Computed values

K$_2$Mn(SeO$_4$)$_2$·2H$_2$O in P$\bar{1}$, no. 2 by r2SCAN+U shifted to the HSE06 gap -> energy at which direct absorption first reaches 1 per micrometre 4.92 eV, computed offset of the absorption onset above the band gap 0.70 eV, energy at which direct absorption first reaches 10 per micrometre 5.43 eV, absorption coefficient at 589 nm from direct transitions 0.00 per μm, η$_{max}$ of an ideal 0.5 μm thick solar cell (direct transitions only) 0.0 %
Zn$_8$Co$_4$Hf in I4/mmm, no. 139 by r²SCAN -> magnitude of m$_s$(Co) with SOC 1.53 Bohr magnetons, total spin magnetization with SOC 5.83 μB per formula unit
PtTl$_2$F$_5$ in Immm, no. 71 by r²SCAN -> electron effective mass 0.54 m_0
Zn$_6$Mg$_3$Sr$_2$ in Cmmm, no. 65 by r²SCAN -> mean atoms-in-molecules (AIM) basin volume for Sr 22.0 Å3, mean atoms-in-molecules (AIM) basin volume for Mg 10.8 Å3, mean atoms-in-molecules (AIM) basin volume for Zn 30.5 Å3